rhombohedral CaBi2O4 (#166) was studied in Meep, on r²SCAN with the gap of HSE06, where its wire-grid extinction ratio (ER) at λ = 193 nm equals 42.6 dB and its optical transmission through the wire-grid polarizer (WGP) at 193 nm equals 28 %.
orthorhombic Ni3P (#62) was studied in Meep, on r²SCAN, where its wire-grid extinction ratio (ER) at λ = 193 nm equals 26.1 dB and its optical transmission through the wire-grid polarizer (WGP) at 193 nm equals 28 %.
monoclinic Ca3Ag4I10 (#12) was studied in Meep, on r²SCAN with the gap of HSE06, where its wire-grid extinction ratio (ER) at λ = 193 nm equals 51.3 dB and its optical transmission through the wire-grid polarizer (WGP) at 193 nm equals 28 %.
Within Meep, on r²SCAN with the gap of HSE06, cubic double perovskite Sr2AlNbO6 is found to have a wire-grid extinction ratio (ER) at λ = 193 nm of 25.9 dB and an optical transmission through the wire-grid polarizer (WGP) at 193 nm of 28 %.